Simulation summary

[DFT (PBEsol)] B8CrFe (#10): cell volume per atom = 7.1 Å³ per atom
[DFT (PBEsol)] rock-salt tantalum(IV) carbide (#225): DOS near E_F (about ±0.2 eV) = 0.314 states/eV per atom, mean carrier speed at the Fermi energy = 9.614 10⁵ m/s
[SevenNet-l3i5 (machine-learned potential)] SnGeSi2O8 (Imm2) (remark: without LO-TO splitting): maximum zone-center phonon frequency (no LO-TO splitting) = 870 cm^-1
[DFT (PBEsol)] MnCoAl2 (P4/mmm): cell volume per atom = 11.8 Å³ per atom
[DFT (PBE)] O10Ta3V (#6): E_f = -2.70 eV/atom
[PBE+U] FeNi2O6Rb5 (#122): max. atomic spin moment m_s = 4.110 Bohr magnetons
[DFT (PBE)] CuMgO2 (#6): E_f = -1.48 eV/atom
[DFT-LDA] Nb2CrSi6 (C222): DOS near E_F (about ±0.2 eV) = 0.423 states/eV per atom
[MACE-MPA-0 (machine-learned potential)] As2Ba2Pb (#36): cell volume per atom = 35.1 Å³ per atom
[DFT (PBEsol)] C4Hf3Ti (#65), +4.5% shear strain between [010] and [100]: DOS near E_F (about ±0.2 eV) = 0.146 states/eV per atom
[PW91] MoN3W2 (#155), R32 order with 58% unlike pairs (remark: doubtful: it includes the strain energy of another functional's geometry): E − E(R32 order, 67% unlike pairs) = -1.018 meV atom⁻¹
[r2SCAN meta-GGA] calcite-type iron(II) carbonate (remark: doubtful: the run may have ended in a false, metastable or unconverged electronic or spin state): DOS near E_F (about ±0.2 eV) = 0.822 states/eV per atom, electron spin polarization in an energy window around E_F = -100 %
[DFT (PBEsol)] SSiSr3 (#156), at 1 GPa: relative volume change = -6.277 %
[DFT (PBE)] Sb7Sn (#160), +0.5% uniaxial strain along [11-20]: c-axis length = 11.63 Å, ρ = 6.365 g/cm3, average nearest-neighbor distance = 2.936 Å, smallest first-neighbour distance of antimony = 2.922 Å, longest Sb–X distance (X = first-shell neighbor) = 3.454 Å, average transverse strain = -0.189 %
[DFT (PBEsol)] AgPd2FeO4 (C2/m): net spin moment = 0.23 μB/atom
[PET-MAD-S 1.6 (machine-learned potential)] Al5As3P3Sb (#8): G_VRH = 39.81 GPa, modulus of elasticity (Hill average) = 99.03 GPa, Poisson's ratio from the Hill-averaged bulk and shear moduli = 0.244, polycrystalline longitudinal sound velocity = 5.757 km s⁻¹, v_t (polycrystal) = 3.351 km s⁻¹, Debye temperature derived from elastic moduli = 392.5 K